Computed values

We ran optB88-vdW//rev-vdW-DF2 on the elementary step CH3CO* + * → CH3* + CO* on Rh(211) (remark: not checked against measurements) and found that its reaction energy at infinite separation of the adsorbed species is -0.56 eV.
When CH2CHCH2* → CH2CHCH* + H* on Si-terminated CoSi2(111) with 16.1 Si/nm² preadsorbed (surface cell area 1.12 nm²) is calculated with rev-vdW-DF2 (remark: not checked against measurements), the reaction energy at infinite separation of the adsorbed species is 0.20 eV.
We ran rev-vdW-DF2 on cyclo[CH2CH2CH2CHCH](ads) → cyclo[CH2CH2CHCHCH](ads) + H(ads) over Si-terminated Mo5Si3 (110) (remark: not checked against measurements) and found that its reaction energy at infinite separation of the adsorbed species is 0.33 eV.
When CH2CHCC(a) → CHCHCC(a) + H(a) on the Mo(321) facet is calculated with rev-vdW-DF2 (remark: not checked against measurements), the reaction energy at infinite separation of the adsorbed species is -0.38 eV.
When the elementary step HCOOH* + * → HCO* + OH* on Cu(111) is calculated with rev-vdW-DF2 (remark: not checked against measurements), the reaction energy at infinite separation of the adsorbed species is 0.87 eV.
When the reaction Mo((CH3)3CNH)((CH3)3CN)(NH2)* + H* → Mo((CH3)3CN)(NH2)* + (CH3)3CNH2* on Mo/N-terminated β-Mo2N(001) is calculated with r2SCAN+rVV10//rev-vdW-DF2 (remark: this method puts whole depositions too far uphill; the program warned about an electronic state), the reaction energy at infinite separation of the adsorbed species is 0.20 eV.
We ran optB88-vdW//rev-vdW-DF2 on the dissociation of adsorbed SiH2I2 into adsorbed SiH2I and adsorbed I on the Ru/Si-terminated (110) surface of CsCl-type RuSi (remark: not checked against measurements) and found that its reaction energy at infinite separation of the adsorbed species is -0.76 eV.
When the reaction OH* + tBuCOOH → O2CtBu* + H2O (tBuCOOH = pivalic acid) on a-HfO2 with an OH site density of 6.7 sites/nm² (1.19 nm² supercell) is calculated with optB88-vdW//r2SCAN+rVV10 (remark: not checked against measurements; one patch of a glass that a learned potential made; other bonds change too), the ΔE, separated reactants → adsorbed products is -1.67 eV, the reaction energy to the fully separated products, referenced to the separated reactants is -0.62 eV and the energy of desorption of the volatile product is 1.05 eV.